Computed values

Sr3Ca3Ga4P8 (space group #5)
functional: r²SCAN
average volume per atom: 24 Å^3/atom

MgRu4FeGa2 (space group #123)
functional: PBEsol
remark: not the ground state
near-Fermi-level density of states (DOS, window half-width ≈ 0.4 eV): 0.831 states/eV per atom
spin polarization near the Fermi level: 7.94 %
maximum site-projected spin moment: 2.344 μ_B